Ti2AuH2 in I4/mmm
functional: PBEsol
DOS near E_F (about ±0.2 eV): 0.834 states/eV per atom

MoSbBi in I4/mmm, at 4 GPa
functional: rVV10
remark: doubtful
DOS near E_F (about ±0.2 eV): 0.571 states/eV per atom

HfV3C2N2 in P3m1
functional: HSE06
DOS near E_F (about ±0.2 eV): 0.476 states/eV per atom

ordered Sn0.375Ge0.625 in R3m
functional: rSCAN
DOS near E_F (about ±0.2 eV): 0.091 states/eV per atom

beta-MoB in Cmcm, +1.6% biaxial strain in the (001) plane
functional: revTPSS
DOS near E_F (about ±0.2 eV): 0.489 states/eV per atom
average v_F: 5.613 10⁵ m/s

MgScPtRh in F-43m
functional: M06-SX
DOS near E_F (about ±0.2 eV): 0.188 states/eV per atom
average v_F: 6.733 10⁵ m/s

Nb6VAl in Cmmm
functional: r2SCAN+SOC
DOS near E_F (about ±0.2 eV): 1.104 states/eV per atom

TaWAu8 in Cmmm
functional: HSE03
DOS near E_F (about ±0.2 eV): 0.366 states/eV per atom

Y2AuPd in Fm-3m, on the lattice of Y2RhPd
functional: LDA+SOC
DOS near E_F (about ±0.2 eV): 0.713 states/eV per atom
average v_F: 4.863 10⁵ m/s

ordered Sn0.5Ge3.5C in I-4m2
functional: r2SCAN+D3(BJ)
DOS near E_F (about ±0.2 eV): 0.165 states/eV per atom

MgPtCuGa in F-43m
functional: PBEsol+SOC
DOS near E_F (about ±0.2 eV): 0.302 states/eV per atom
average v_F: 10.14 10⁵ m/s
isotropic shear modulus μ (Hill approximation): 27.69 GPa
polycrystalline Young's modulus (Hill): 77.75 GPa
single-crystal elastic constant C11: 141.0 GPa
single-crystal elastic constant C12: 131.7 GPa

BaGeSb in P-6m2, on the lattice of BaGeAs
functional: r2SCAN
DOS near E_F (about ±0.2 eV): 0.447 states/eV per atom
isotropically averaged Drude plasma energy: 5.033 eV
in-plane Drude plasma frequency: 5.687 eV
c-axis Drude plasma frequency: 3.364 eV
bulk resistivity × MFP, directional mean: 17.22 10⁻¹⁶ Ω m²
(ρλ)_ab: 14.02 10⁻¹⁶ Ω m²

InGa3NAs3 in Pm, +1% biaxial strain in the (010) plane
functional: TM
DOS near E_F (about ±0.2 eV): 0.053 states/eV per atom

In4Sb3As in P3m1
functional: r2SCAN+SOC
DOS near E_F (about ±0.2 eV): 0.025 states/eV per atom

HfGe2 in P6222
functional: r2SCAN
DOS near E_F (about ±0.2 eV): 0.340 states/eV per atom

SrAu2Sn2 in P2_1/m
functional: LDA
DOS near E_F (about ±0.2 eV): 0.444 states/eV per atom

SrSn5 in P6/mmm, on the lattice of SrIn5
functional: optB86b-vdW
DOS near E_F (about ±0.2 eV): 0.459 states/eV per atom

1T-PtTe2, +0.5% uniaxial strain along [11-20]
functional: r2SCAN+SOC
DOS near E_F (about ±0.2 eV): 0.390 states/eV per atom
average v_F: 4.854 10⁵ m/s
strain energy: 0.231 meV/atom
σ (uniaxial, tension positive): 0.523 GPa

TiRhPt in P6_3/mmc
functional: HSE06
DOS near E_F (about ±0.2 eV): 0.485 states/eV per atom

Sr2BiSb2 in Immm, on the lattice of Ba2BiSb2
functional: AM05+U
DOS near E_F (about ±0.2 eV): 0.442 states/eV per atom

HfNi6Ge in P-6m2
functional: r2SCAN+rVV10
DOS near E_F (about ±0.2 eV): 0.471 states/eV per atom

Sc3Pd2Ni in P4/mmm
functional: LDA
DOS near E_F (about ±0.2 eV): 0.626 states/eV per atom

Mg5InAl in P4/mmm
functional: HSE06
remark: doubtful: the k-mesh, or the interpolation on it, may be too coarse
DOS near E_F (about ±0.2 eV): 0.300 states/eV per atom

BaAlSn in P-6m2
functional: r2SCAN
DOS near E_F (about ±0.2 eV): 0.460 states/eV per atom
average v_F: 5.249 10⁵ m/s